{"formula": "L12 TiCo3", "sg": "Pm-3m, cubic", "case": "+1.2% biaxial strain in the (110) plane", "xc": "MS-B86bl", "remark": "doubtful", "total magnetic moment per atom [μB/atom]": 0.71}
{"formula": "FeAuBi3", "sg": "P21/m, monoclinic", "xc": "HISS", "total magnetic moment per atom [μB/atom]": 0.54}
{"formula": "CaMnSi2O6", "sg": "R-3, rhombohedral", "xc": "DD-RSH-CAM", "total magnetic moment per atom [μB/atom]": 0.50}
{"formula": "Ba4LaNd3N4", "sg": "I4mm, tetragonal", "xc": "HSE12", "total magnetic moment per atom [μB/atom]": 0.76}